the ZrTa$_{2}$WC$_{4}$(100) surface (No. 119) (6.7 Å thick) was studied in r²SCAN, where its mean distance to the nearest neighbour equals 2.140 Å, its distance between the film's outermost nuclei equals 4.702 Å and its shortest distance between two atoms equals 2.006 Å.

Within r²SCAN, the LuPb$_{2}$(100) surface (No. 139) (7.7 Å thick) is found to have a mean distance to the nearest neighbour of 3.218 Å, a distance between the film's outermost nuclei of 6.295 Å and a shortest distance between two atoms of 3.152 Å.

Within r²SCAN, the Mn$_{2}$Pd$_{3}$(001) surface (No. 139) (15.5 Å thick) (remark: not the ground state) is found to have a mean distance to the nearest neighbour of 2.641 Å, a distance between the film's outermost nuclei of 14.22 Å and a shortest distance between two atoms of 2.611 Å.

the In$_{3}$Ga$_{2}$Sn$_{2}$(100) surface (No. 12) (15.3 Å thick) was studied in r²SCAN, where its mean distance to the nearest neighbour equals 2.931 Å, its distance between the film's outermost nuclei equals 14.11 Å and its shortest distance between two atoms equals 2.656 Å.

Within GGA-PBEsol, the MgZn$_{2}$S$_{3}$(100) surface (No. 119) (3.8 Å thick) is found to have a mean distance to the nearest neighbour of 2.261 Å, a distance between the film's outermost nuclei of 2.437 Å and a shortest distance between two atoms of 2.230 Å.

Within HSE, the SrScAgTe$_{3}$(010) surface (No. 11) (8.5 Å thick) is found to have a mean distance to the nearest neighbour of 2.847 Å, a distance between the film's outermost nuclei of 8.177 Å and a shortest distance between two atoms of 2.718 Å.

Within r²SCAN, the AgIn$_{8}$(100) surface (No. 139) (4.9 Å thick) is found to have a mean distance to the nearest neighbour of 3.111 Å, a distance between the film's outermost nuclei of 3.265 Å and a shortest distance between two atoms of 3.056 Å.

Within r²SCAN, the La$_{2}$Co$_{2}$Ge$_{2}$N(010) surface (No. 12) (9.8 Å thick) is found to have a mean distance to the nearest neighbour of 2.146 Å, a distance between the film's outermost nuclei of 8.075 Å and a shortest distance between two atoms of 1.706 Å.

Within GGA-PBEsol, the MnRhCoGa(110) surface (No. 216) (4.1 Å thick) is found to have a mean distance to the nearest neighbour of 2.443 Å, a distance between the film's outermost nuclei of 2.314 Å and a shortest distance between two atoms of 2.413 Å.

Within GGA-PBEsol, the Zr$_{5}$Zn$_{4}$Ga(110) surface (No. 123) (4.4 Å thick) is found to have a mean distance to the nearest neighbour of 2.738 Å, a distance between the film's outermost nuclei of 2.512 Å and a shortest distance between two atoms of 2.701 Å.

Within r²SCAN, the Fe$_{4}$Pt$_{2}$Pd$_{3}$(001) surface (No. 12) (15.3 Å thick) is found to have a mean distance to the nearest neighbour of 2.631 Å, a distance between the film's outermost nuclei of 14.59 Å and a shortest distance between two atoms of 2.606 Å.

the Co$_{2}$Pt$_{4}$Ni$_{3}$(100) surface (No. 12) (12.2 Å thick) was studied in r²SCAN, where its mean distance to the nearest neighbour equals 2.517 Å, its distance between the film's outermost nuclei equals 10.72 Å and its shortest distance between two atoms equals 2.407 Å.